Calculated properties

With r²SCAN, against HSE06's band edges, we obtain for the Li(Mg) defect in Os3Mg8SiH18 in Pm-3m, No. 221 a depth of the impurity acceptor level above the top of the valence band of 0.92 eV and a depth ΔE of the deepest defect level from the closer of Ec and Ev of 0.92 eV.